Computed values

Compound	Space group	Case	Functional	Remark	Result
monoclinic ZrO2	P21/c	Nb on Zr's site next to Y on Zr's site, charge +1, spin 1/2, about C1 symmetry, nucleus: Nb with 7 O at 1.89 to 2.28 Å, part of the defect, 3.69 Å from the atom with the most spin	DD-PBE0 on HSE06 geometries	not checked against measurements; the sign means little, as η is near 1	⁹³Nb quadrupolar coupling constant (CQ) -70.3 MHz
β-Si3N4	P63/m	Nb_Si, charge 0, spin 1/2, about Cs symmetry, nucleus: Nb with 5 N at 1.94 to 2.76 Å, part of the defect and with the most spin	PBEsol on HSE06 geometries	not checked against measurements	⁹³Nb quadrupolar coupling constant (CQ) -61.2 MHz
baddeleyite-type HfO2	-	H_i-Nb_Hf complex, charge -1, spin 1/2, about C1 symmetry, nucleus: Nb with 1 H at 1.76 Å and 7 O at 2.08 to 2.32 Å, part of the defect and with the most spin	PBEsol on HSE06 geometries	not checked against measurements	⁹³Nb quadrupolar coupling constant (CQ) -38.7 MHz
4H-SiC	-	Nb_Si, 4H polytype, charge -1, spin 1, on the quasi-cubic site of Si, about C3v symmetry, nucleus: Nb with 5 C at 2.08 to 2.78 Å, part of the defect and with the most spin	HSE06	not checked against measurements	⁹³Nb quadrupolar coupling constant (CQ) -23.6 MHz; EFG asymmetry (Vxx − Vyy)/Vzz 0.00